Q: What does WC give for rhombohedral double perovskite TaBiBa2O6?
A: The electron effective mass is 0.49 mₑ.